DFT results

AgInBi (100) in No. 71, film thickness 8.3 Å
functional: HSE03
calculated band gap: 0.00 eV

BeZn₄S₅ (100) in No. 119, film thickness 7.4 Å
functional: sX-LDA
calculated band gap: 3.60 eV

NaAlSi (100) in No. 129, film thickness 12.3 Å
functional: r²SCAN
calculated band gap: 0.17 eV
experiment: bulk NaAlSi (P4/nmm): band gap 0 eV (a metal, no gap)

CaPd₄P₂ (001) in No. 136, film thickness 7.4 Å
functional: HISS
calculated band gap: 0.00 eV

MgHgBeS3 in P3m1
functional: HSE06@PBE
calculated band gap: 2.26 eV

PtNi₂CuRu₄ in No. 99
functional: GGA-PBEsol
calculated band gap: 0.00 eV

HfSSe in No. 12, sheet, 2 ML
functional: HSE06+D3(BJ)
calculated band gap: 1.41 eV

barium orthosilicate (010) in No. 11, film thickness 8.5 Å
functional: r2SCAN+D4
calculated band gap: 4.07 eV